Within PET-OMat-S (machine-learned potential), NaHgBr2 in R-3m is found to have a bulk modulus B0 of 20 GPa.
Within DFT-LDA, O6 Si2 Sn1 in C2, No. 5 (uniaxial strain ∥ [100]: -2%) is found to have an E_strain of 0.693 meV/atom and a tension-positive uniaxial stress of -0.621 GPa.
Li2 Mg1 in Fd-3m, No. 227 was studied in r2SCAN meta-GGA, where its minimum optical phonon frequency ω_min at the Γ point (imaginary modes negative) equals 73.94 cm-1.
Bi2 Ge1 I2 Sb2 in R-3m, No. 166 was studied in rev-vdW-DF2, where its hole eff. mass (directional harmonic avg.) equals 0.062 m_e.
Ge2 Sb1 Sc1 Te5 in P3m1, No. 156 (-1.2% isotropic strain within the (0001) plane) was studied in DFT-LDA (remark: doubtful: the gap is so narrow that the bands may be inverted), where its hole eff. mass (directional harmonic avg.) equals 0.072 m_e.
Within MACE-MPA-0 (machine-learned potential), O9 Pb3 Ti2 Zr1 in P4/mmm, No. 123 is found to have an atomic volume of 13.4 Å^3/atom.
monoclinic WO3 in P2_1/c, No. 14 (+2% isotropic strain within the (001) plane) was studied in HSE06@PBE, where its theoretical minimum direct band gap equals 2.873 eV. Experimentally, unstrained WO3 (P21/c) has a smallest direct gap of 3.5 eV (direct optical gap, photoelectrochemical).
Within HSE06@PBE, Ge3 Si2 Sn1 in Imm2, No. 44 (-3% uniaxial deformation along [010], cell otherwise fixed) is found to have a theoretical minimum direct band gap of 1.057 eV.
Within PET-MAD-S 1.6+D3(BJ) (machine-learned potential), Zn4S2SeTe in P3m1 (P3m1 order with 30% unlike pairs) is found to have a relative energy vs. the P3m1 ordering with 20% heteroatomic pairs of 0.581 meV/atom.
Bi1 In1 in P4/nmm, No. 129 (uniaxial strain ∥ [001]: -2.4%) was studied in PBE+D3(BJ), where its minimum optical phonon frequency ω_min at the Γ point (imaginary modes negative) equals 51.22 cm-1.
C5 Nb1 Ta3 Ti1 in R3m, No. 160 was studied in SevenNet-l3i5 (machine-learned potential), where its second-order elastic constant C44 equals 199.3 GPa, its VRH Poisson's ratio equals 0.266, its longitudinal sound speed in the polycrystalline material equals 6.765 km/s, its isotropic aggregate VS equals 3.818 km/s and its elastic-constant Debye temperature TD equals 567.1 K.
Within DFT (PBEsol), Au5 Ni4 Sn3 in P3m1, No. 156 is found to have an E_form of -0.03 eV/atom.
Cd2ZnSe3 in I-4m2 was studied in DFT (PBE), where its G_VRH equals 17.82 GPa, its Young's modulus (Voigt–Reuss–Hill average) equals 47.62 GPa, its second-order elastic constant C11 equals 77.31 GPa, its second-order elastic constant C12 equals 26.14 GPa and its second-order elastic constant C13 equals 41.33 GPa.
Ag1 Cl6 Cr1 Cs2 in P-3m1, No. 164 (uniaxial strain ∥ [11-20]: +2%) was studied in DFT (PBE), where its strain averaged over the two transverse directions equals -0.365 %.
ordered HgSnSTe0.5Se0.5 in Pmm2, No. 25 was studied in DFT (PBE), where its D(E) averaged from about 0.4 eV below to about 0.4 eV above EF equals 0.344 states/eV per atom.
Al2 S3 in R-3c, No. 167 (-1.5% isotropic strain within the (0001) plane) was studied in PET-MAD-S 1.6 (machine-learned potential), where its minimum optical phonon frequency ω_min at the Γ point (imaginary modes negative) equals 173.3 cm-1.